| Crystal | Symmetry | Case | Functional | Remark | Result |
|---|---|---|---|---|---|
| TaVP$_{2}$O$_{10}$ | Cm | - | DFT-PBEsol | - | atomic volume 12.3 Å^3/atom |
| W4SeTe7 | Pm | sheet, 1 layer | PBE+D3(BJ) | - | work function φ 4.32 eV |
| cubic barium disilicide | P4$_{1}$32 | Sb$_{Si}$ center, sublattice concentration 1/16 | MACE-MPA-0 (machine-learned potential) | - | substitution energy -0.04 eV |
| Y2TaNbO8 | C2 | - | DFT (LDA) | - | calculated band gap 3.64 eV |
| In$_{5}$AlAs$_{6}$ | P1 | Al$_{As}$ (q = 0) center (site 1 of 6), 36 atoms per supercell, pure elements as reference | DFT-PBEsol | - | defect formation energy 2.65 eV |
| W$_{2}$MoCrN$_{4}$(0 1 0) | Cm | thickness t = 7.1 Å | DFT-r2SCAN | doubtful | work function φ 4.50 eV |
| GeSi3O8 | C2 | Ga substituting for Si (site 1 of 2), 1 in 12 | optB88-vdW | - | calculated widest DOS gap near the Fermi level E$_{F}$ 4.736 eV; calculated occupied-unoccupied gap 0.000 eV |
| Mg$_{2}$BeCd$_{2}$Te$_{5}$ | Cm | S$_{Te}$ center (site 3 of 5), sublattice concentration 1/15 | DFT-PBE | - | substitution energy -0.84 eV |